First-principles data

Crystal & Space group & System & experimental value & Method & Calculated energy band gap [eV] \\
\hline
Cs2AgInF6 & Fm-3m & on the lattice of Cs2NaInF6 & - & PBE0 & 4.66 \\
orthorhombic Ba$_{2}$YGaS$_{5}$ & Cmc2$_{1}$ & (010) plane strained biaxially by -1.5%, remaining dimensions unchanged & - & HSE06 & 2.79 \\
monoclinic YGaAl$_{2}$N$_{4}$ & Pm & - & - & GW (G₀W₀@PBE) & 3.20 \\
HfVTi2O8 & Cmmm & -0.8% uniaxial strain along [100] & - & vdW-DF-C09 & 0.00 \\
orthorhombic Sr$_{2}$CdGeO$_{5}$ & Pmm2 & constrained to the Ba$_{2}$CdGeO$_{5}$ lattice & - & r2SCAN & 0.00 \\
hexagonal HfSiC$_{2}$ & P6$_{3}$mc & - & - & HSE06@PBE & 1.74 \\
SiGe & Pmma & - & Si0.5Ge0.5 (alloy, amorphous): optical gap 1.45 eV (film, hydrogenated a-Si,Ge:H, about 50 at.% Ge, glow discharge, Tauc plot) & PW91 & 0.26 \\
1T-titanium disulfide & - & +2% (0001) biaxial strain & unstrained TiS2 (C6 (CdI2 type), P-3m1): optical gap 0.7 eV (298 K, near-stoichiometric, slightly Ti-rich) & r2SCAN & 0.29 \\